Simulation summary

compound & space group & functional & result \\
\hline
Rb3AgSn2Cl9 & P-3m1 & r²SCAN+rVV10 & volume 29.9 Å^3/atom \\
V$_{3}$NiAu & I4mm, No. 107 & r2SCAN & formation energy per atom -0.13 eV atom⁻¹ \\
Ta$_{2}$VSi$_{2}$ & P4/mbm, No. 127 & r2SCAN & net spin moment 0.17 μ_B/atom \\
MgMnV(PO$_{4}$)$_{2}$F$_{2}$ & P$\bar{1}$, No. 2 & r²SCAN+U & bulk modulus 106 GPa \\
Ba$_{2}$SrAs & R3m, No. 160 & r²SCAN+rVV10 & 5d-projected local density of states at the Fermi level per eV per barium atom 0.23; 4d-projected local density of states at the Fermi level per eV per strontium atom 0.52; 4s-projected local density of states at the Fermi level per eV per arsenic atom 0.020; 4p-projected local density of states at the Fermi level per eV per arsenic atom 0.071 \\
MnGaRuO6 & P42nm & r²SCAN+U & electronic DOS at the Fermi energy 0.079 per eV per atom \\
Cs$_{2}$UO$_{2}$Se$_{2}$ & C2/m, No. 12 & r²SCAN+rVV10 & EFG tensor eigenvalue V$_{zz}$ for Cs 3.21 ×10²¹ V/m²; Cs quadrupolar asymmetry parameter η$_{Q}$ 0.50; absolute value of the nuclear quadrupole coupling constant of cesium 0.266 MHz; highest Cs NQR frequency 0.056 MHz; EFG tensor eigenvalue V$_{zz}$ for U 42.6 ×10²¹ V/m²; U quadrupolar asymmetry parameter η$_{Q}$ 0.59 \\
C$_{16}$H$_{12}$N$_{2}$O$_{2}$ & P$\bar{1}$, No. 2 & r²SCAN+rVV10 shifted to the HSE06 gap & absorption threshold for vertical transitions at α = 1 μm⁻¹ 3.67 eV; computed absorption edge offset above E$_{g}$ 0.07 eV; absorption threshold for vertical transitions at α = 10 μm⁻¹ 3.70 eV; direct absorption coefficient at 589 nm 0.00 per μm; photovoltaic efficiency limit of a 0.5 μm film from direct optical transitions 0.6 % \\